At the HSE06 level, a (001) thin film of BaMg2Au (about 13 Å thick (on the ordered crystal's own axes), with Cd for the outermost Mg) shows an average DOS within approximately ±0.2 eV of the Fermi level of 0.506 states/eV per atom.